According to PBEsol, hexagonal GaPdGd [P-62m] has a density of states within about 0.2 eV of the Fermi level of 0.721 states/eV per atom, a spin polarisation near the Fermi level of -4.89 % and a largest spin moment on one atom of 6.990 μB.
At the PBEsol level, tetragonal RbCsH2 [P4/mmm] (biaxial ε∥ = +1.2%, (110) plane) shows a strain normal to the (110) plane of -0.625 %.
According to HSE06, hexagonal AlB2As3 [P63mc] has a calculated band gap of 0.8 eV.
At the HSE06 level, TaNb2WS8 [P-6m2] (remark: doubtful: it includes the strain energy of another functional's geometry) shows an energy of formation of -1.1 eV per atom.
At the r²SCAN level, VAg2 [Cmcm] (remark: doubtful: it includes the strain energy of another functional's geometry) shows an energy of formation of 0.3 eV per atom.
At the GAM level, tetragonal Ga2In4Sb3As3 [P-4m2] shows an energy of formation of -0.1 eV per atom.
According to WC, Na2CAs2 [I4/mmm] has an energy of formation of 0.3 eV per atom.
At the r2SCAN-L level, tetragonal ZnPtY2 [P4/mmm] shows an energy of formation of -0.8 eV per atom.
At the r²SCAN level, tetragonal Al4Ag3LiBa2 [P-4m2] shows a density of 4.992 g/cm³, a mean distance to the nearest neighbour of 2.851 Å, a lattice constant a of 4.764 Å, a lattice constant c of 10.45 Å and a mean distance from the Al site to its first shell of neighbours of 2.701 Å.
According to TASK, cubic AuRuSc2 [Pm-3m] has a density of states within about 0.4 eV of the Fermi level of 0.466 states/eV per atom.
According to AM05, tetragonal ZrLuN2 [P4/mmm] has a bulk modulus of 227 GPa.
According to MS2, HfTaSnSe6 [P3m1] has a density of states within about 0.2 eV of the Fermi level of 0.285 states/eV per atom.